DFT-HSE06 run on polar orthorhombic (Pca21) HfO2 with Ce on 18.8% of the cation sites, stress-free, one quasi-random Hf26Ce6O64 cell, single domain, axis 1 the long one and 3 along the polarization as counted from fluorite (remark: not checked against measurements) finished: e33 = -1.32 C/m2, e31 = -1.63 C/m2, e32 = -1.36 C/m2, e15 = -0.23 C/m2, e24 = 0.56 C/m2
scalar-relativistic PBE0 run on an isolated pair of neutral V and Cr atoms, lowest electronic state found, relative to the separate atoms (remark: not checked against measurements) finished: interaction energy ΔE_int at 0.5 Å = 1028.0 eV, interaction energy ΔE_int at 0.6 Å = 525.9 eV, interaction energy ΔE_int at 0.7 Å = 277.1 eV, interaction energy ΔE_int at 0.8 Å = 151.3 eV, interaction energy ΔE_int at 0.9 Å = 85.28 eV, interaction energy ΔE_int at 1 Å = 48.20 eV
r²SCAN+SOC run on LaPd5 [P6/mmm], r2SCAN structure finished: product of bulk resistivity and electron mean free path for current along a, with constant mean free path = 15.6 ×10⁻¹⁶ Ω m², resistivity–mean free path product for transport along c, constant-λ approximation = 8.42 ×10⁻¹⁶ Ω m², resistivity-mean free path product ρλ in the constant-λ approximation (from the orientationally averaged conductivity) = 12.2 ×10⁻¹⁶ Ω m²
DFT-r2SCAN run on hexagonal La2O3 [P-3m1], Ag on La's site finished: QTAIM charge of the Ag atom with the defect in the +2 charge state = 1.13 e, QTAIM charge of the Ag atom with the defect in the 0 charge state = 1.11 e, QTAIM charge of the Ag atom with the defect in the -2 charge state = 0.55 e, QTAIM charge of the Ag atom with the defect in the -4 charge state = -0.38 e
LAK on r²SCAN geometries run on In-Ga-Zn oxide (amorphous, 2:2:1 metal atomic ratio), Ga atom (bonded to 5 O at 1.85 to 2.03 Å), defect-free, quenched sample 7 (remark: such values missed their lab check; a learned potential made the glass) finished: C_Q (e²qQ/h) of ⁷¹Ga = 14.7 MHz
ωB97X-D3(BJ) run on gas-phase reaction WF6 + Si(OH)(NH2)3 → W(OSi(NH2)3)F5 + HF, second reactant: a molecular model of a silanol on nitride; surface modeled: silicon nitride finished: entropy of activation at 298 K and 1 bar (singlet pathway, from separated reactants) = -167.3 J/(mol K), change in zero-point energy on going from the free reactants to the singlet transition state = -3.1 kJ/mol
DFT-PBEsol run on Mo [Im-3m], solute Co on the (110) surface, unreconstructed, with the step along [1-11], on the vicinal (5 4 -1) surface with terraces 11.5 Å wide, one Co per 8.1 Å of step, with Co in place of a top-layer Mo atom at the step's foot finished: local magnetic moment on Co = 1.2 Bohr magnetons
r²SCAN+rVV10//rev-vdW-DF2 run on MoSi2 [I4/mmm], (211) surface, outer planes as cut: Si/Si/Mo/Si at depths of 0.0/0.5/0.9/1.4 Å, axes: 3.2 × 3.2 × 7.9 Å (remark: not checked against measurements) finished: surface energy per unit area (at mid-range chemical potentials) = 2.88 J/m2